DFT-LDA predicts that ordered SrHf₀.₅Ti₀.₅Se₃ (P4mm) has a density of states within about 0.2 eV of the Fermi level of 0.192 states/eV per atom.

SevenNet-l3i5+D3(BJ) (machine-learned potential) predicts that Sr₃Bi₂Se₄Te₂ (R3̄m) (lattice fixed to that of Sr₃Bi₂S₄Te₂) has a bulk modulus of 63 GPa.

DFT (PBEsol) predicts that Pd₃In₄ (R3̄m) has a volume of 20.7 Å³ per atom.

r2SCAN meta-GGA predicts that Si₅S₆ (C2/m) has a lattice constant a of 6.232 Å, a lattice constant b of 10.73 Å, a lattice constant c of 6.262 Å, a density of 2.776 g/cm³ and a β of the conventional cell of 108.1 °.

PET-MAD-S 1.6 (machine-learned potential) predicts that Ti2Nb2C3 (C2/m) has a volume of 12.0 Å³ per atom.

r2SCAN meta-GGA gives Y₂Au₃Si (Pmm2) a density of states within about 0.2 eV of the Fermi level of 0.412 states/eV per atom.

rMS-RPBEl predicts that LiMgPtAs (F4̄3m) has a volume of 15.4 Å³ per atom.

r2SCAN+D3(BJ) predicts that C12H16Cl2AuN4O2 (P-1) has a lattice constant a of 3.795 Å, a lattice constant b of 7.922 Å, a lattice constant c of 12.42 Å, a density of 2.322 g/cm³, a mean distance to the nearest neighbour of 1.243 Å and a shortest distance from Cl to its first shell of neighbours of 2.520 Å.

GW (G0W0 from r2SCAN) gives ordered Ga₀.₅Al₀.₅P₀.₅As₀.₅ (Pmm2) (at 6 GPa) a calculated band gap of 1.85 eV.

WC predicts that La2NiPtO6 (C2/m) (spins 120° spiral) has a largest spin moment on one atom of 1.399 μB and an energy relative to the parallel start of -6.610 meV per Ni atom.

vdW-DF3-opt2 predicts that Ag₂CuSiS₂Se₂ (C2) has a density of states within about 0.2 eV of the Fermi level of 0.668 states/eV per atom.

r2SCAN meta-GGA gives AgNi₈In₃ (R3m) (at 7.5 GPa) a lattice constant a of 4.769 Å, a lattice constant c of 23.35 Å, a density of 9.984 g/cm³, a mean distance to the nearest neighbour of 2.501 Å, a shortest distance from Ag to its first shell of neighbours of 2.771 Å and a longest distance from Ag to its first shell of neighbours of 2.879 Å.

TM predicts that Ag₄Bi₃SbO₄S₄ (I4mm) (remark: doubtful: it includes the strain energy of another functional's geometry) has a formation energy of -0.73 eV per atom.

TASK gives C₇H₃F₂As (P2₁/m) (at 4 GPa) (remark: doubtful) a hole mass (harmonic mean over directions) of 1.950 m_e.

DFT (PBEsol) predicts that Ir₂BC₃ (Fmm2) (remark: doubtful) has a lowest optical phonon at the zone centre (negative if imaginary) of 61.90 cm⁻¹.

MEAM (force field) gives MnFeCoNi (R3m) (+3% isotropic strain within the (0001) plane) a volume of 11.9 Å³ per atom.

SevenNet-0 (machine-learned potential) gives Y2V2O7 (Fd-3m) (+1.5% biaxial strain in the (111) plane) a volume of 12.0 Å³ per atom.

PET-OMAD-S (machine-learned potential) gives Cu₂Bi (P6₃/mmc) (remark: without LO-TO splitting) a highest zone-center phonon of 163 cm⁻¹.

r2SCAN meta-GGA gives ordered Cd₀.₇₅Mg₀.₂₅S₀.₅Te₀.₅ (Pmm2) a transverse speed of sound in a polycrystal of 1.787 km/s and an elastic Debye temperature of 194.0 K.

rMGGAC predicts that Fe₂VCSn (P4/mmm) (remark: not the ground state) has a magnetic moment of 1.00 μB per atom.

PET-OMat-S (machine-learned potential) gives Pb4CdSnS6 (P2/m) a volume of 25.7 Å³ per atom.

MACE-MPA-0 (machine-learned potential) predicts that Ba3ScSn2O9 (P-3m1) has an elastic constant C44 of 70.01 GPa, a Poisson's ratio (Hill average) of 0.276, a longitudinal speed of sound in a polycrystal of 5.874 km/s, a transverse speed of sound in a polycrystal of 3.270 km/s and an elastic Debye temperature of 441.2 K.

HSE06 hybrid DFT predicts that CdRhSi₂ (P4/nmm) has a volume of 15.9 Å³ per atom.

r2SCAN+rVV10 predicts that In₅B₂N₅P₂ (R3m) has a density of states within about 0.4 eV of the Fermi level of 0.183 states/eV per atom.